Simulation summary

| crystal | symmetry | case | functional | remark | formation energy [eV] |
|---|---|---|---|---|---|
| C3NbTaTi | P3m1 | neutral point defect Ti_Nb, 24-atom supercell, elemental reference states | optB86b-vdW | doubtful: it includes the strain energy of another functional's geometry | -0.73 |
| LiNaNb2O6 | R3 | neutral point defect Li_i, 40-atom supercell, elemental reference states | GGA-PBE | doubtful: it includes the strain energy of another functional's geometry | -0.53 |
| ordered In0.5Ga0.5As | P3m1 | neutral point defect Ga_In, 36-atom supercell, elemental reference states | r²SCAN | doubtful: it includes the strain energy of another functional's geometry | -0.24 |
| S4Se2Sn2Ti | P-3m1 | neutral point defect V_Ti, 36-atom supercell, elemental reference states | LDA | doubtful: it includes the strain energy of another functional's geometry | 6.92 |